DFT results

Formula  Symmetry  Theory  Remark  ΔE_mix vs. Pna21 ZnSiN₂ and Pna21 ZnGeN₂ [meV/atom]
Zn₂SiGeN₄  Pc  HSE06 hybrid DFT  doubtful: it includes the strain energy of another functional's geometry  2.159